{"compound": "marinite Li2Mn(SO4)2", "system": "(010) face, top layer O (out of LiO2), then SO, LiO (out of LiO2) and O", "method": "r2SCAN+U", "surface energy γ [J/m2]": 0.78}